First-principles data

compound, system, functional, remark, result
one Hf adatom on free-standing monolayer 1H-MoS2 with a pore made by emptying the three S columns around one ring, "initial adsorption site, periodic layer of 75 atoms per supercell", HSE06+rVV10 on r2SCAN+rVV10 geometries, -, energy of the highest occupied state referenced to the atom-side vacuum level -5.68 eV; lowest unoccupied molecular orbital (LUMO) energy with respect to the vacuum on the atom's side of the sheet -4.78 eV
P substitution for Si at the (112)[1-10] symmetric tilt GB in C11b-type MoSi2, area per solute atom of 0.82 nm², r²SCAN, not checked against measurements, "Rice-Wang ΔW_sep per solute, most favorable free-surface site on either side of the fracture (< 0 embrittling) -0.59 eV; ΔW_sep per unit area with the solute on its preferred fracture surface, at the most stable site -0.12 J m⁻²; surface segregation energy from a substitutional site in bulk MoSi2, solute at its most stable site on either fracture surface (negative if bound) -1.37 eV"
reaction CH3OH* + O* → CH3O* + OH* on the Mo(111) surface, -, RPBE//rev-vdW-DF2, a lower minimum lies just before the saddle; the top lies below the separated reactants or products, E_act vs. separately adsorbed reactants -0.37 eV
zinc-blende AlP, iron at an interstitial site, r2SCAN with HSE06 band edges, a lower state may be missing; less sure for a partly filled d or f shell, double donor level (2+/+) above Ev 0.62 eV; double donor level (2+/+) below Ec 1.67 eV; donor level (+/0) above Ev 1.69 eV; donor level (+/0) below Ec 0.59 eV